| compound | space group | case | expt. | theory | remark | result |
|---|---|---|---|---|---|---|
| sodium cobalt oxide (Na4CoO4) | P-1, no. 2 | neutral sodium vacancy (VNa) (site 3 of 4), supercell of 36 atoms | - | LDA | not the ground state | net spin moment of the cell 19 μB; largest spin moment on one atom 2.953 μB |
| niobium boride (Nb2B3) | Cmcm, no. 63 | (001) face, 9.3 Å thick | - | r2SCAN | - | surface energy 3.11 J/m² |
| Sc2CoIn intermetallic | P4/mmm, no. 123 | - | - | PBEsol | without LO-TO splitting | highest zone-center phonon 269 cm⁻¹ |
| vanadium tungsten germanide (V2WGe6) | C222, no. 21 | - | - | MACE-MPA-0 (machine-learned potential) | - | shear modulus (Hill average) 110.4 GPa; Young's modulus (Hill average) 271.5 GPa; highest zone-centre vibration of the computed cell 267.9 cm⁻¹; Poisson's ratio (Hill average) 0.230; longitudinal speed of sound in a polycrystal 5.919 km/s; transverse speed of sound in a polycrystal 3.507 km/s |
| HgIn4Sb4Se | Cm | - | - | r2SCAN | - | theoretical band gap 0.00 eV |
| strontium rhodium arsenide (SrRh6As4) | P-6m2, no. 187 | antimony-on-arsenic substitution (SbAs) (9-fold site), substituted fraction x = 1/12 | - | PBEsol | - | density of states within about 0.4 eV of the Fermi level 0.481 states/eV per atom |
| YAgTeS | Cmm2 | - | - | r2SCAN | - | theoretical band gap 0.79 eV |
| CdGeTeO6 | P312 | (11-20) surface, 7.6 Å film | - | HSE06 | - | electron affinity 5.76 eV |
| AsP5 | Cm, no. 8 | atomically thin sheet, 1L nanosheet | - | r2SCAN+D3(BJ) | - | electron effective mass 0.20 electron masses |
| zirconium sulfide (ZrS2) | C2/m, no. 12 | neutral sulfur antisite on the zirconium site (SZr) (site 2 of 2), supercell of 36 atoms | undoped ZrS2 (P-3m1): band gap 1.82 eV | HSE06 | - | theoretical widest gap near the Fermi level 1.836 eV; theoretical gap between filled and empty levels 1.836 eV |
| Zr3Ga5 | Cmcm | (100) surface, 8.8 Å film | - | HSE06 | - | work function 3.92 eV |
| Hg2Zn3Se3Te2 | Cm | - | - | r2SCAN | - | volume 27.5 Å³ per atom |
| Pd8GaTe2 | P-1 | (010) surface, 12.0 Å film | - | PBEsol | - | surface energy 1.07 J/m² |
| magnesium zinc selenide (MgZn6Se7) | R3m, no. 160 | neutral selenium vacancy (VSe) (site 6 of 7), relative to the pure elements, supercell of 42 atoms | - | PET-OMat-S+D3(BJ) (machine-learned potential) | - | formation energy 3.49 eV |
| calcium gold gallium germanide (CaAu2GaGe) | P4/nmm, no. 129 | - | - | r2SCAN+SOC | - | density of states within about 0.4 eV of the Fermi level 0.389 states/eV per atom |
| MgZnO2 | - | (001) film, about 12 Å thick ({110} on the underlying cubic axes), with Cd for the outermost Zn | - | PBEsol | - | electron affinity 4.01 eV |